tungsten on the zinc site with added hydrogen near the interface of a-Al₂O₃ on a-InGaZn₄O₇, 6.9 Å into the a-InGaZn₄O₇ from interface 1
functional: HSE06
remark: one site in one model; the glass itself may hold the carrier; not checked against measurements
+5/+4 trap level above the valence band edge of amorphous InGaZn₄O₇: 2.46 eV

Ga_Hf near the a-HfO₂/a-InGaZn₄O₇ interface, a-HfO₂ side, 6.0 Å from interface 2, site with 6 O nearest neighbors
functional: HSE06
remark: one site in one model; one charge is only metastable; the glass itself may hold the carrier; involves a charge at which the stack's own anions bond to each other; this method missed its lab check
+2/+1 trap level above the valence band edge of amorphous InGaZn₄O₇: 0.07 eV
energy from the +2/+1 transition level up to the amorphous InGaZn₄O₇ CBM: 2.40 eV
+2/+1 trap level above the valence band edge of amorphous HfO₂: -0.08 eV
energy from the +2/+1 transition level up to the amorphous HfO₂ CBM: 5.63 eV